Na2MnNpSe4 in P2/m by r²SCAN → electron effective mass m* 6.20 m0
orthorhombic C11H10N4O in No. 41 by r2SCAN+rVV10 → electron effective mass m* 4.00 m0
tetragonal Cs2SrBr2Cl2 in No. 139 by r2SCAN+rVV10 → electron effective mass m* 0.41 m0
tetragonal K2MgBr2Cl2 in No. 139 by r2SCAN+rVV10 → electron effective mass m* 0.38 m0
orthorhombic Ca6RuN5 in No. 63 by r²SCAN → electron effective mass m* 3.00 m0
monoclinic BaScBSe4 in No. 11 by r²SCAN → electron effective mass m* 1.30 m0
cubic Ra2LuTaO6 in No. 225 by r²SCAN → electron effective mass m* 0.70 m0
orthorhombic LiTl2AgSe2 in No. 72 by r2SCAN+rVV10 → electron effective mass m* 0.24 m0
tetragonal HfZr2Ni4Sb4 in No. 121 by r²SCAN → electron effective mass m* 0.84 m0
triclinic C21H14N2O2 in No. 2 by r2SCAN+rVV10 → electron effective mass m* 5.40 m0
triclinic Ag2Cu3Cl8 in No. 2 by r²SCAN → electron effective mass m* 12.00 m0
RaSrMn2O6 in P63/mmc by r2SCAN+U → electron effective mass m* 2.20 m0